First-principles data

Formula, Symmetry, Functional, Result
titanium tantalum boride (TiTa2B4), Immm, hybrid DFT (HSE06), average DOS within approximately ±0.2 eV of the Fermi level 0.146 states/eV per atom
Sc2LaNO2, P-3m1, r2SCAN+SOC, volume per atom 12.9 Å³/atom